Calculated properties

| compound | space group | case | method | result |
|---|---|---|---|---|
| CuVO3 (copper vanadium oxide) | C2/c, monoclinic | - | r²SCAN+rVV10 | net magnetic moment μ 0.00 μB per atom |
| V-Al compound VAl | Cmmm, orthorhombic | - | r2SCAN | calculated density 4.45 g/cc; atomization energy per atom 4.44 eV atom⁻¹; density of states at the Fermi level 0.37 per eV per atom |
| Sc6Co2Ge (scandium cobalt germanide) | P-62m, hexagonal | - | r2SCAN | calculated band gap E_g 0.00 eV |
| BaCuScS3 (barium copper scandium sulfide) | Cmcm, orthorhombic | (130) face | r2SCAN | γ_surf 0.46 J/m² |